Simulation summary

Within r2SCAN on HSE06 geometries, W on Hf's site next to interstitial O in monoclinic HfO2 [P21/c] (charge +1, spin 1/2, about C1 symmetry, nucleus: W with 7 O at 1.87 to 2.29 Å, part of the defect, 3.72 Å from the atom with the most spin) (remark: this charge is never the stable one) is found to have a net spin on the atom (in its Voronoi cell) of 0.000 electrons. Within transition-state theory with Eckart tunneling on ωB97M-V//ωB97X-D3(BJ), gas-phase protolytic ligand exchange between MoI₄ and CH₃CH(CH₃)OH forming Mo(CH₃CH(CH₃)O)I3 and HI (remark: this method missed its lab check on rates) is found to have a log10 of the reaction probability per collision (100 °C, high-pressure limit) of -7.3, a log10 of the reaction probability per collision (200 °C, high-pressure limit) of -6.9, a log10 of the reaction probability per collision (300 °C, high-pressure limit) of -6.7 and a log10 of the reaction probability per collision (400 °C, high-pressure limit) of -6.5. Within r2SCAN-D4//rev-vdW-DF2, solid MgNb2(C2H6O)2(OEt)12 (C2H6O has SMILES CCO) (molecular crystal, space group P1̄, Z = 1 per primitive cell, ordered model of a disordered crystal) (remark: the same calculation in rev-vdW-DF2 missed its lab check on differences between like compounds) is found to have a sublimation enthalpy at 298 K of 146.2 kJ/mol. Within DFT-HSE06, an N vacancy with 2 H atoms added near the interface between Si₃N₄ and Si(001) (distance from interface 1 into the amorphous Si₃N₄: 3.7 Å) (remark: one site in one model; not checked against measurements) is found to have a binding energy (positive if bound) relative to 2 free H atoms (charge 0 before and after) of 4.06 eV. the oxygen vacancy near the interface between amorphous Al₂O₃ and SnO(001) (at a depth of 3.8 Å in amorphous Al₂O₃ from interface 2, 3-fold coordinated by Al) was studied in r2SCAN+rVV10 (remark: one site in one model; shallow levels aren't counted), where its stable charge across the gap of SnO equals 0.00 e. Within r2SCAN on r2SCAN+rVV10 geometries, a surface Cu atom (bonded to 8 Cu, and to Cl of the adsorbate; level with the adsorbate-free surface's top heavy atom; one of 6 alike) beside the adsorbed product of the step WCl5 → WCl4* + Cl* on bare Cu(100) (coverage 0.99 per nm²) (remark: may be in another magnetic state; the product may have lower forms) is found to have a Bader charge of Cu (ground state) of 0.13 e, a Bader charge of Cu (with the core hole, counting its charge) of 0.61 e and a range of the initial-state Cu 2p3/2 shifts over the like atoms (highest less lowest) of 0.23 eV. Within DFT-HSE06, a Si dangling bond (backed by three N) with the Si replaced by As, near the interface of Si₃N₄ on the polar faces of Al₀.₂₅Ga₀.₇₅N (interface 2, Al₀.₂₅Ga₀.₇₅N (0001̄) (N face)/amorphous Si₃N₄, d = 1.0 Å into the Si₃N₄) (remark: one site in one model) is found to have a net spin moment (charge state +1) of 1 μB, a length of the As atom's shortest bond, to N (charge state +1) of 1.823 Å, an intrinsic atomic orbital (IAO) charge of the As atom (charge state +1) of 1.02 e and a largest Hirshfeld spin of one atom, on N (charge state +1) of 0.67 μB. Within optB88-vdW//rev-vdW-DF2, SiCl₂N(CH₃)₂ on the Mo/Si-terminated (110) surface of tetragonal MoSi₂ (remark: the same calculation in rev-vdW-DF2 missed its lab check; some starts fell apart, so it may be short-lived) is found to have a formation energy (against CH4(g), NH3(g), SiH4(g), HCl(g) and H2(g)) of -2.15 eV. Within DFT-HSE06, the magnesium-silicon pair (MgIn–SiIn) in bixbyite indium sesquioxide [Ia3̄] (charge +1, spin 1/2, on the In site with 6 O at a mean 2.18 Å and the In site with 6 O at a mean 2.19 Å, about C1 symmetry, nucleus: O with 1 Mg at 2.13 Å and 2 In at 2.13 to 2.24 Å, with the most spin) (remark: a lower, rearranged state exists) is found to have a principal ¹⁷O hyperfine value (smallest in size) of 78.2 MHz, a principal ¹⁷O hyperfine value (middle in size) of 80.3 MHz, a principal ¹⁷O hyperfine value (largest in size) of -306 MHz and a core-polarization part of the isotropic ¹⁷O hyperfine coupling of 111 MHz. A substitutional Ru impurity at the Dy site in dysprosia [Ia-3] (at the 8a Wyckoff position with 6 O nearest neighbours, average distance 2.28 Å) was studied in DFT-r2SCAN (remark: the spin is unsure), where its unpaired electrons outside 4f shells (charge +4) equals 1, its unpaired electrons outside 4f shells (charge +3) equals 2, its unpaired electrons outside 4f shells (charge +2) equals 3, its unpaired electrons outside 4f shells (charge +1) equals 2, its unpaired electrons outside 4f shells (charge 0) equals 1 and its unpaired electrons outside 4f shells (charge -1) equals 0.0. One impact of a neutral 25 eV Ar atom on hydroxylated α-cristobalite SiO₂(101) surface (4.9 ≡Si–OH per nm²) with HCl added at 2.5 per nm² (incident along the normal, aimed at a point 0.1 Å from the highest Si atom, on a line that passes 1.16 Å from H 0.5 Å above the top and 0.81 Å from O 0.1 Å below the top, slab at 0 K) was studied in r2SCAN molecular dynamics (remark: the total energy wasn't well conserved; one trajectory, not a mean), where its greatest recoil energy of any of the slab's Si atoms equals 1.90 eV, its greatest recoil energy of any of the slab's O atoms equals 9.93 eV, its greatest recoil energy of any of the slab's Cl atoms equals 0.50 eV and its greatest recoil energy of any of the slab's H atoms equals 0.78 eV. The reaction Ge2H6(g) → Ge2H5* + H* (dissociative adsorption) at the two atoms of the upper terrace's last dimer (bare Si and bare Si) on clean Si(001)-2x1, rebonded SB-stepped (4.73 nm² surface cell) was studied in rev-vdW-DF2//r2SCAN+rVV10 (remark: r2SCAN+rVV10 missed its lab check on barriers; the steps were kept buckled, though a level form with spins is lower in some methods), where its activation barrier (from the adsorbed state) equals 0.47 eV, its transition-state energy (relative to the separated reactants) equals -0.24 eV, its reverse barrier equals 2.00 eV and its overall barrier (largest rise from any state to a later one) equals 0.47 eV. Within r2SCAN+rVV10, a gain peak (mostly the C-H stretch of CH3 bonded to two Si) in the infrared difference spectrum (after less before, reacting groups only, field normal to the surface, 20 cm-1 line width) of the step SiMe3(NMe2) → SiMe3* + NMe2* on bare (0001) surface of β-Si₃N₄ (cell area 1.5 nm²) (remark: such values missed their lab check in r2SCAN+rVV10; the product may have lower forms) is found to have a harmonic wavenumber of 2576 cm-1. Within r2SCAN+rVV10//rev-vdW-DF2, Rh(CO) adsorbed on Al/Rh-terminated RhAl(110) precovered with 11.9 Al per nm² (1.01 nm² cell) (remark: the same calculation in rev-vdW-DF2 missed its lab check on clean surfaces) is found to have a formation energy (against Rh(s), CH4(g), H2O(g) and H2(g)) of -0.33 eV and a change in adsorption energy from the clean surface (positive if weaker) of -2.25 eV. The band of the rock of CH3 bonded to N (the 2nd highest in wavenumber of 3 such; one mode per cell) at the reacting site before the step NMe2* → NMe* + CH3* (earlier: NMe2 is adsorbed alone) on Ru(0001) (clean) (cell area 1.0 nm²) was studied in r2SCAN+rVV10 (remark: such values missed their lab check in r2SCAN+rVV10), where its harmonic wavenumber equals 1112 cm-1 and its harmonic wavenumber with D in place of H equals 910 cm-1. cleavage of AlH(CH₃)₂* into Al(CH₃)₂* + H* on a RuAl(100) slab terminated by Al and pre-covered by 11.2 CO per nm² (surface cell area 1.07 nm²) was studied in rev-vdW-DF2 (remark: this method missed its lab check on clean surfaces' barriers; the surface itself rearranges; the layer rearranges into a higher form than its reference, and a lower one may exist), where its energy of the transition state relative to the gas-phase reactant equals 1.13 eV. Within r2SCAN on HSE06 geometries, the hafnium-hafnium pair (HfAl–HfAl) in 2H-aluminium nitride (charge +1, spin 1/2, about Cs symmetry, nucleus: N with 3 Al at 1.88 to 1.89 Å and 1 Hf at 2.08 Å, 2.08 Å from the atom with the most spin, mean of 2 alike) (remark: in a test radical the isotropic part was over 25% off the all-electron value) is found to have an isotropic ¹⁴N hyperfine coupling a of 9.19 MHz and an axial ¹⁴N hyperfine coupling b (A∥ = a + 2b) of 1.59 MHz. An O atom (bonded to 1 In, 1 Ga and 2 Zn at 1.94 to 2.20 Å) in a-InGaZnO (In:Ga:Zn = 1:3:6) (quenched sample no. 8, free of defects) was studied in LAK on r2SCAN geometries (remark: such values missed their lab check; a learned potential made the glass), where its quadrupole coupling C_Q of ¹⁷O equals 1.89 MHz. Within DFT-r2SCAN, an O atom (bonded to 2 Ga and 1 Zn; 3.84 Å from the defect) at interstitial H (charge -1; as a hydroxyl; nearest metals Zn at 2.5 Å, Zn at 2.5 Å, Zn at 3.3 Å, Zn at 3.4 Å and Zn at 3.6 Å) in amorphous gallium-zinc oxide (1:5 Ga:Zn) (remark: not checked against measurements; a learned potential made the glass; it may ionize in a larger cell; metals trap two of the electrons, and in HSE06 such forms are almost never as stable as charge +1; without the cell's charged background, about 0.2 eV higher per unit of positive charge; with the core hole its sign may differ) is found to have an initial-state O 1s binding-energy shift (relative to its element's mean in the defect-free film) of 0.08 eV and an initial-state O 1s binding-energy shift (relative to the same atom without the defect) of -0.05 eV. an N dangling bond (backed by two Si) near the interface of Si3N4 on GaN(1-100) (3.4 Å into the amorphous Si3N4 from interface 2, total charge 0, reaction: N• + H2 → N-H + H) was studied in RPBE (remark: one path at one site in one model; the released atom ends up bonded, not free; more than one step, with one saddle converged; not checked against measurements), where its forward barrier equals 0.11 eV. A freestanding 1.75-nm-thick (001)-oriented thin film of dinickel silicide (Ni₂Si) [Pnma] (30-atomic-layer slab, both surfaces Ni-terminated, unrelaxed spacing of 0.64 Å to the subsurface Si layer, T = 300 K, transport along [100]) was studied in RPBE on rescaled r2SCAN geometries (remark: not checked against measurements), where its ballistic conductance per width equals 10.6 G₀/nm, its ballistic conductance per cross-sectional area equals 0.461 ×10¹⁵ S/m², its ratio to the bulk's ballistic conductance per area equals 0.700 and its ratio to the bulk's conductivity (at the same constant relaxation time) equals 0.530. Within r2SCAN on HSE06 geometries, the nitrogen-lithium pair (N_O–Liᵢ) in β-gallia [C2/m] (charge +1, spin 1/2, on the O site with 3 Ga at a mean 1.87 Å, about C1 symmetry, nucleus: Ga with 5 O at 1.94 to 2.13 Å and 1 N at 1.95 Å, 1.95 Å from the atom with the most spin) (remark: the isotropic part lacks core polarization; in a test radical the isotropic part was over 25% off the all-electron value) is found to have an isotropic ⁶⁹Ga hyperfine coupling a of -123 MHz and an axial ⁶⁹Ga hyperfine coupling b (A∥ = a + 2b) of 2.17 MHz. Within B3LYP-D4/C-PCM, the first transition state in the aqueous cleavage of the Si-Si bond of Si(OH)3-SiH2BH3⁻ (a cluster model of boron-doped silicon) by water (3 further explicit waters, in pure water, associative path; at this point: Si-O forms and 2 H transfers) is found to have a Si-Si distance (bond to the leaving group) of 2.369 Å, a magnitude of the imaginary frequency of 589 cm-1, a Si-O distance (forming bond) of 1.871 Å and an angle between the forming bond and the bond to the leaving group of 91 degrees. GaN(101̄0) passivated by one NH₂ on each outermost Ga and one H on each outermost N, after replacing 4.1 NH₂ per nm² by F (0.99 nm² surface cell) was studied in RPBE//r2SCAN+rVV10, where its shift of the vacuum level from the unmodified surface (against the potential deep in the slab) equals 1.46 eV. Within TASK, interstitial oxygen near the interface between SiO₂ and Si(110) (5.7 Å into the amorphous SiO₂ layer from interface #2, charge-0 geometry bonded to 1 H + 1 O, charge--2 geometry bonded to 1 H + 1 Si) (remark: one site in one model; a metastable level in HSE06; the defect moves or rebonds away from this site; the same calculation in HSE06 missed its lab check) is found to have a transition level above valence band of Si (0/-1) of 0.64 eV. The mean spectrum of 8 random O atoms in amorphous InGaZnO4 (cooled at 3 K/ps) (defect-free, quenched sample 7, 1 eV broadening, energy scale calibrated to ZnO's measured peak) was studied in LAK with a full core hole on r2SCAN geometries (remark: such values missed their lab check; a learned potential made the glass), where its onset of the O K-edge absorption (where the cross-section reaches 0.25 Mb) equals 532.09 eV, its centroid of the O K-edge absorption (over 528 to 548 eV) equals 538.59 eV and its peak energy of the O K-edge absorption (the only peak) equals 534.5 eV. InMe3 adsorbed on fluorinated hexagonal La2O3(0001), with 15.0 F per nm² (non-dissociative adsorption, θ = 0.83 nm⁻²) was studied in RPBE-D3//r2SCAN+rVV10 (remark: not checked against measurements; one of several forms of this termination; the surface is metastable, as it has a lower form), where its adsorption energy (negative if bound) equals -0.68 eV. a Si vacancy near the interface of a pseudomorphically strained Si layer on Si₀.₇₅Ge₀.₂₅(001) (2.0 Å deep on the Si side of interface 1, 4 Si bonds at the site) was studied in HISS (remark: one site in one model; a nearby site is lower; a lower state of another sort isn't counted; the same calculation in HSE06 missed its lab check), where its effective correlation energy U (charge +1) equals 0.34 eV, its effective correlation energy U (charge 0) equals 0.42 eV and its effective correlation energy U (charge -1) equals 0.45 eV. Within LAK on r2SCAN geometries, a Ga atom (bonded to 4 O at 1.82 to 1.89 Å) (the lower in coupling of 2 such) in amorphous In-Ga-Zn oxide (In:Ga:Zn = 1:4:1) (defect-free, quenched sample 6) (remark: such values missed their lab check; a learned potential made the glass) is found to have a quadrupole coupling C_Q of ⁷¹Ga of -21.6 MHz. HCOOH adsorbed on Rh(111) precovered with 9.9 F per nm² (1.01 nm² cell) was studied in RPBE//rev-vdW-DF2 (remark: the same calculation in rev-vdW-DF2 missed its lab check on clean surfaces), where its adsorption energy (negative if bound) equals -0.57 eV. Within ωB97M-V//ωB97X-D3(BJ), the product complex of the gas-phase ligand exchange MoOCl3 + Al(N(CH3)2)3 → MoO(N(CH3)2)Cl2 + Al(N(CH3)2)2Cl (doublet spin state) (remark: not checked against measurements) is found to have an enthalpy at 298 K relative to the separated reactants of -284.1 kJ/mol. SiH₃-OH + OH⁻ in water (Si-O bond cleavage) (associative pathway, 3 additional explicit waters, etchant concentration 1 mol/L) was studied in DLPNO-CCSD(T)/CBS//B3LYP-D4 plus ωB97M-V/SMD solvation (remark: this method missed its lab check), where its Gibbs energy of the reactant complex relative to the separated reactants (25 °C) equals -12.3 kJ/mol, its Gibbs energy of the first transition state relative to the separated reactants (Si-O forms, 25 °C) equals 42.6 kJ/mol, its Gibbs energy of the intermediate relative to the separated reactants (adduct, 25 °C) equals 12.8 kJ/mol, its Gibbs energy of the second transition state relative to the separated reactants (Si-O breaks, 25 °C) equals 43.1 kJ/mol and its Gibbs energy of the product complex relative to the separated reactants (25 °C) equals -16.3 kJ/mol.